{"formula": "threefold vacancy beside Zr and Al in polar HfO2 at Δμ(O) = −2 eV", "xc": "VASP (PBEsol, Makov-Payne)", "first-electron thermal trap depth below the CBM [eV]": 1.31, "structural relaxation energy associated with the first electron [eV]": 0.986, "optical depth of the first trapped electron [eV]": 2.30, "U value of the defect [eV]": 0.397, "binding energy [eV]": 1.24}